First-principles data

crystal & symmetry & case & method & remark & result \\
\hline
gaseous HfF3(NH3) & - & name: amminetrifluorohafnium & B2GP-PLYP-D3(BJ)//ωB97X-D3(BJ) & not checked against measurements & ionisation energy (vertical) 6.96 eV; adiabatic ionisation potential (AIP) 5.82 eV; EA (vertical) 0.59 eV; adiabatic electron affinity 0.73 eV; negative-ion vertical detachment energy 0.91 eV \\
reaction Mo(N(CH3)2)2* → Mo(CH3NCH2)(N(CH3)2)* + H* on Mo/N-terminated β-Mo2N(001) & - & - & r²SCAN+rVV10//rev-vdW-DF2 & this method puts whole depositions too far uphill & ΔE_rxn (species adsorbed separately) -0.27 eV \\
gas-phase reaction CdH → Cd + H & - & - & CCSD(T)//PBE0-D3(BJ) & - & bond dissociation enthalpy at 298 K 67.2 kJ/mol \\
hawleyite (cadmium sulphide) & - & Sb on the S site & r²SCAN with HSE06 band edges & an unsure finite-size correction; may be too deep; this method missed its lab check & (3+/+) thermodynamic transition level above the valence band edge 0.35 eV; (3+/+) thermodynamic transition level below the conduction band edge 1.76 eV \\
bare Ag(111) & - & ordered monolayer of the carboxylic acid C13H26O2 (R-COOH → RCOO* + ½ H2, R = dodecyl) & BEEF-vdW on rev-vdW-DF2 geometries & this kind of calculation missed its lab check & energetically most favorable coverage on a per-molecule basis (out of 3.97, 4.63 and 5.56) 3.97 molecules/nm² \\
monoclinic HfO2 & P21/c & Zr on Hf's site, neutral, 1e20 defects/cm³, 300 K, relaxation-time approximation & PBEsol (partly with r²SCAN force constants) + T-matrix and Boltzmann transport & the same calculation in r2SCAN missed its lab check; the host's anharmonic force constants fit less well than usual & phonon frequency f_50 at 50% of the accumulated κph 2.3 THz; phonon MFP Λ at κ_cum/κL = 50% 43 nm \\
aqueous cleavage of the Si-O bond of Si(OSi(OH)3)F2-OSi(OH)3 (a cluster model of SiO2) by H3PO4 & - & 3 added explicit waters, c(etchant) = 1 mol/L, associative path instead of the lowest path located & ωB97M-V/SMD//B3LYP-D4 & this method missed its lab check & Gibbs free energy barrier at 25 °C (largest rise from the reactants or any preceding minimum) 54.1 kJ/mol \\
isolated neutral Na–Pb atom pair & - & lowest-lying state found, classical elastic scattering, repulsive part of the interaction, vs. relative kinetic energy & scalar-relativistic LDA & not checked against measurements & σm at 100 eV 3.93 Å²; σm at 300 eV 2.38 Å²; σm at 1000 eV 1.21 Å²; σm at 3000 eV 0.604 Å² \\